First-principles data

r²SCAN+rVV10 predicts that Cs2ThCl8 in C2/m, No. 12 has a m_e* of 31.00 m_e.

r²SCAN+rVV10 gives BaSrMgAsP in Cmc2_1, No. 36 a m_e* of 0.38 m_e.

r²SCAN+rVV10 predicts that SnGe2F6 in C2/c has a m_e* of 1.10 m_e.

r²SCAN+U gives FeInIrO6 in P-31c, No. 163 a m_e* of 1.20 m_e.

r²SCAN+U predicts that TlMn(SO4)2 in P-1, No. 2 has a m_e* of 16.00 m_e.

r²SCAN predicts that Y9AlSi3S21 in R3 has a m_e* of 0.98 m_e.

r²SCAN+rVV10 gives Hg3ZrO2F6 in P-3m1, No. 164 a m_e* of 0.68 m_e.

r²SCAN+rVV10 predicts that AsOF in P21/c has a m_e* of 1.10 m_e.

r²SCAN predicts that BaCuP in I41md has a m_e* of 0.20 m_e.

r²SCAN predicts that KHoCr2O8 in P-3m1 has a m_e* of 2.50 m_e.

r²SCAN+rVV10 gives Ba3PbUS6 in R-3c, No. 167 a m_e* of 28.00 m_e.

r²SCAN+rVV10 gives Rb4Np3PuS8 in R-3m a m_e* of 8.90 m_e.

r²SCAN gives Cu2MgGeSe4 in I-42m, No. 121 a m_e* of 0.12 m_e.

r²SCAN gives Ac2H4Se in R-3m, No. 166 a m_e* of 1.10 m_e.

r²SCAN predicts that Ca2CuScO3Se in P4/nmm, No. 129 has a m_e* of 0.37 m_e.

r²SCAN gives Ca3Cu3(AsO4)4 in C2, No. 5 a m_e* of 9.00 m_e.

r²SCAN predicts that KBa2AcO4 in P2/m has a m_e* of 0.58 m_e.

r²SCAN+rVV10 predicts that Mg(NH3)2Cl2 in Imma, No. 74 has a m_e* of 0.42 m_e.

r²SCAN+rVV10 gives Rb3Pm2AcSe6 in C2/m a m_e* of 0.55 m_e.

r²SCAN+U predicts that Mg3Mn3O4(BO3)2 in P1 has a m_e* of 6.10 m_e.

r²SCAN gives Ra2La2Cu2Ti2O11 in P4/mmm, No. 123 a m_e* of 0.95 m_e.

r²SCAN+rVV10 predicts that PrH2I in R-3m, No. 166 has a m_e* of 0.91 m_e.

r²SCAN+rVV10 gives PdPtS4 in C2/m, No. 12 a m_e* of 0.55 m_e.

r²SCAN+U+rVV10 gives V3Cl8 in C2/m, No. 12 a m_e* of 7.10 m_e.

r²SCAN+rVV10 predicts that BeHCl in Cmc2_1, No. 36 has a m_e* of 0.90 m_e.

r²SCAN gives ScVO2(SeO3)2 in P2_1/c, No. 14 a m_e* of 32.00 m_e.

r²SCAN+U predicts that Ra3Ta2VO9 in P-3m1, No. 164 has a m_e* of 1.30 m_e.

r²SCAN+rVV10 gives Rb2GeCl5F in I4mm, No. 107 a m_e* of 0.59 m_e.

r²SCAN+rVV10 gives InI2 in Pnna a m_e* of 0.45 m_e.

r²SCAN+rVV10 predicts that Rb2PbSnBr6 in P2_1/c, No. 14 has a m_e* of 0.43 m_e.

r²SCAN predicts that Na4BaPd3F12 in Im-3, No. 204 has a m_e* of 37.00 m_e.

r²SCAN+rVV10 gives Rb2K2BeAs2 in R-3m, No. 166 a m_e* of 0.29 m_e.